DFT results

crystal; space group; case; functional; result
In2Ga2PAs3; P3m1; under uniaxial strain of +3.6% in the [0001] direction, other dimensions fixed; DFT (PBEsol); computed band gap 0.00 eV
Y4SbAs3; Pm-3m; -; DFT (PBEsol); "transverse speed of sound in a polycrystal 2.930 km/s; elastic Debye temperature 330.6 K"